{"formula": "wurtzite AlN", "sg": "P63mc, hexagonal", "case": "P_{Al}, overall spin moment 1 μB when the defect charge is -1, 0 μB when it is -2", "xc": "HISS", "remark": "one charge is never the lowest (negative U); this method missed its lab check", "transition level above valence band (-1/-2) [eV]": 5.01, "transition level below conduction band (-1/-2) [eV]": 1.61}
{"formula": "amorphous HfOF2", "case": "ligand transfer F* + SiHCl(CH3)2 → Cl* + SiHF(CH3)2, which hands Cl to a top Hf atom (originally bonded to 6 F), 1.39 nm² cell", "xc": "ωB97M-V//r2SCAN+rVV10", "remark": "r2SCAN+rVV10 missed its lab check on barriers; a higher saddle may lie on the way; one site of one small amorphous model; the barrier may be largely the molecule's release from another site", "activation barrier (from the adsorbed state) [eV]": 1.04, "transition-state energy (relative to the separated reactants) [eV]": 0.02, "reverse barrier (from the adsorbed products) [eV]": 0.87}
{"formula": "corundum (Al2O3)", "case": "Zr_{Al}-N_{O} associate, charge -1, spin 1/2, about C1 symmetry, nucleus: O with 3 Al at 1.81 to 2.04 Å and 1 Zr at 2.22 Å, 2.22 Å from the atom with the most spin", "xc": "HSE06", "remark": "the sign means little, as η is near 1", "quadrupole coupling eQVzz/h of ¹⁷O [MHz]": 2.53, "field-gradient asymmetry η": 0.93}
{"formula": "gas-phase ligand-exchange reaction RhF6 + SiH3N(CH3)2 → Rh(N(CH3)2)F5 + SiH3F", "xc": "ωB97M-V//ωB97X-D3(BJ)", "remark": "not checked against measurements", "activation enthalpy at 298 K (from separated reactants, quartet path) [kJ/mol]": -199.4}
{"formula": "the gas-phase ligand exchange Cu(iPr-amd) + SiH(CH3)3 → CuH + Si(CH3)3(N(C(CH3)(NCH(CH3)2))(CH(CH3)2))", "case": "iPr-amd: N,N'-diisopropylacetamidinate", "xc": "ωB97X-D3(BJ)", "Cu-N distance (reacting bond in the first reactant) [Å]": 2.02, "Cu-N Mayer bond order (reacting bond in the first reactant)": 0.97, "Hirshfeld charge on the Cu in the first reactant [e]": 0.36, "Si-H distance (reacting bond in the second reactant) [Å]": 1.49, "Si-H Mayer bond order (reacting bond in the second reactant)": 0.94, "Hirshfeld charge on the Si in the second reactant [e]": 0.36}
{"formula": "Al", "sg": "Fm-3m", "case": "S trapped at a vacancy, S next to 9 Al, including the vacancy's formation, S taken from S2 gas", "xc": "r2SCAN+rVV10 on rescaled r2SCAN geometries", "remark": "not checked against measurements", "solution energy (without zero-point energy) [eV]": 0.02, "solution energy (with zero-point energy from r2SCAN) [eV]": 0.03}
{"formula": "unsupported monolayer graphene", "case": "one impact of a neutral 15 eV Ar atom, target at 0 K, bombarded at normal incidence, line of incidence 1.10 and 1.11 Å from two C atoms in the top surface plane, depth zero at the highest host atom, negative on the vacuum side", "xc": "r2SCAN molecular dynamics", "remark": "one trajectory, not a mean", "kinetic energy of the projectile (at 1.3 fs) [eV]": 15.02, "kinetic energy of the projectile (at 9 fs) [eV]": 14.64, "kinetic energy of the projectile (at 16.9 fs) [eV]": 11.80, "kinetic energy of the projectile (at 27.2 fs) [eV]": 2.74, "kinetic energy of the projectile (at 29.7 fs) [eV]": 1.27, "kinetic energy of the projectile (at 63.5 fs) [eV]": 1.35}
{"formula": "(100) facet of HfF4", "case": "ligand transfer F* + SiBr4 → Br* + SiFBr3, which hands Br to a top Hf atom (originally bonded to 6 F), 1.52 nm² surface cell", "xc": "ωB97M-V//r2SCAN+rVV10", "remark": "not checked against measurements; the product has a lower form", "reaction energy (from the separated reactants to the separated products) [eV]": 0.07, "desorption energy of the gaseous product [eV]": 0.87}
{"formula": "amorphous In-Zn oxide (In:Zn = 5:1)", "case": "Zn atom (bonded to 5 O; 2.87 Å from the defect) at an O vacancy with one H 4.1 Å away (charge +1; as H on metal; the missing O was bonded to 4 In; the metals nearest to the vacant site are In at 2.2 Å, In at 2.3 Å, In at 2.5 Å, In at 2.7 Å and Zn at 2.9 Å)", "xc": "r2SCAN", "remark": "such values missed their lab check; a learned potential made the glass; the sign means little, as η is near 1", "quadrupole coupling C_Q of ⁶⁷Zn [MHz]": 24.7, "field-gradient asymmetry η": 0.95}
{"formula": "entrance-channel complex of gas-phase protonolysis, Ti(CH3CH(CH3)O)4 + HCOOH → Ti(CH3CH(CH3)O)3(HCOO) + CH3CH(CH3)OH", "case": "total electron spin 0", "xc": "ωB97X-D3(BJ)", "H-O distance (bond that the reaction forms) [Å]": 1.42, "H-O Mayer bond order (bond that the reaction forms)": 0.23}
{"formula": "amorphous In-Zn oxide (In:Zn = 2:1)", "case": "O atom (bonded to 2 In and 1 Zn; 3.56 Å from the defect) at interstitial H (charge +1; as a hydroxyl; nearest metals In at 2.6 Å, In at 2.7 Å, In at 2.7 Å, Zn at 2.8 Å and In at 2.9 Å)", "xc": "r2SCAN", "remark": "such values missed their lab check; a learned potential made the glass; includes a lasting rearrangement of the glass", "quadrupole coupling C_Q of ¹⁷O [MHz]": 4.24, "field-gradient asymmetry η": 0.50}
{"formula": "amorphous Ga-Zn oxide (Ga:Zn = 1:1)", "case": "O atom (bonded to 3 Ga; 2.82 Å from the defect) at interstitial H (charge -1; as a hydroxyl; nearest metals Zn at 2.4 Å, Zn at 2.5 Å, Ga at 2.6 Å, Zn at 2.7 Å and Ga at 2.9 Å)", "xc": "r2SCAN", "remark": "such values missed their lab check; a learned potential made the glass; metals trap two of the electrons", "quadrupole coupling C_Q of ¹⁷O [MHz]": 5.84, "field-gradient asymmetry η": 0.49}